First-principles data

r2SCAN gives Zr$_3$Ru$_2$Pd [P4/mmm, no. 123] (remark: metallic, and in good metals electrons carry most of the heat) a Pugh's ratio B/G of 3.06, a speed of sound (longitudinal) of 5.23 km s⁻¹, a speed of sound (transverse waves) of 2.49 km s⁻¹, an average sound speed v$_{avg}$ of 2.81 km s⁻¹, a Debye temperature of 320 K and a minimum lattice thermal conductivity κ$_{min}$ of 0.84 W/(m K).

r2SCAN gives Y$_4$Ni$_2$Ru [C2/m, no. 12] an imaginary dielectric function ε$_2$ (interband only) at 0.5 eV of 55, an imaginary dielectric function ε$_2$ (interband only) at 0.75 eV of 43, an imaginary dielectric function ε$_2$ (interband only) at 1 eV of 33, an imaginary dielectric function ε$_2$ (interband only) at 1.25 eV of 24, an imaginary dielectric function ε$_2$ (interband only) at 1.5 eV of 19 and an imaginary dielectric function ε$_2$ (interband only) at 2 eV of 18.

r2SCAN+rVV10 predicts that C$_6$H$_3$N$_3$O$_2$S [P2$_1$/c, no. 14] has an avg. Bader charge (C) of 0.23 e, an avg. Bader charge (H) of 0.13 e, an avg. Bader charge (O) of -0.49 e, an avg. Bader charge (N) of -0.77 e and an avg. Bader charge (S) of 1.52 e.

r2SCAN+U shifted to the HSE06 gap predicts that KCr(SO$_4$)$_2$ [P$\bar{3}$, no. 147] has a long-wavelength limit of the optical refractive index n$_∞$ of 1.66, an electronic contribution to the dielectric constant of 2.74, a refractive index n (λ = 589 nm) of 1.67, a double refraction at long wavelengths of 0.007, a Δn at 589 nm of 0.007 and a ν$_d$ of 48.

r2SCAN+U predicts that CaCo(AsO$_4$)(OH) [P2$_1$2$_1$2$_1$, no. 19] has a Co 3d orbital occupancy per atom of 7.2, a cobalt 3d band centre (filled states only, valence band top at zero) of -2.46 eV, a H 1s orbital occupancy per atom of 0.3, a hydrogen 1s band centre (filled states only, valence band top at zero) of -6.98 eV, an As 4s orbital occupancy per atom of 0.5 and an arsenic 4s band centre (filled states only, valence band top at zero) of -9.53 eV.

r2SCAN predicts that Ce$_2$WC$_2$ [P4$_2$/mnm, no. 136] has a net spin moment of 0.00 μ_B/atom.

r2SCAN gives RbNaMgP$_2$O$_7$ [Pna2$_1$, no. 33] an average volume of rubidium atoms by Bader partitioning of 27.1 Å^3, an average volume of sodium atoms by Bader partitioning of 9.1 Å^3, an average volume of magnesium atoms by Bader partitioning of 5.0 Å^3, an average volume of phosphorus atoms by Bader partitioning of 2.9 Å^3 and an average volume of oxygen atoms by Bader partitioning of 18.0 Å^3.

r2SCAN gives CoRh$_3$Ir$_4$ [C2/m, no. 12] a NN Co–Ir separation of 2.64 angstrom, a NN Rh–Ir separation of 2.66 angstrom and a shortest Rh–Rh distance of 2.69 angstrom.